First-principles data

compound & symmetry & case & method & remark & result \\
\hline
rhombohedral SnIn₂CaO₆ & R3 & under biaxial strain of +1.5% in the (101̄0) plane & DFT-PBEsol & - & average volume per atom 13 Å³/atom \\
CaTaNbO6 & Cm & - & DFT-r2SCAN & doubtful & direction-averaged hole mass mh (harmonic mean) 1.494 m_e \\
bismuthinite (bismuth(III) sulfide) & - & applied [010]–[100] shear of +2.4% & PET-OMat-S+D3(BJ) (machine-learned potential) & - & energy difference ΔE with respect to the unstrained lattice 0.951 meV/atom; τ 0.452 GPa \\
rhombohedral La₂PAs & R3̄m & - & PET-OMAD-S (machine-learned potential) & - & average volume per atom 28 Å³/atom \\
Fr2MoOI5 & I4mm & - & DFT-r2SCAN & not the ground state & average volume per atom 44 Å³/atom \\
tetragonal zirconium nitride iodide & P4/nmm & - & HSE06+D3(BJ) & - & average volume per atom 21 Å³/atom \\
ZnAlAsS & R3m & -1.2% biaxial strain in the (0001) plane & SCAN & - & calculated Eg^dir 1.759 eV \\
orthorhombic LiNa₅TePo₂ & Imm2 & - & DFT-PBEsol & - & shear sound speed (polycrystalline) 1.602 km/s; θD^el 167.7 K \\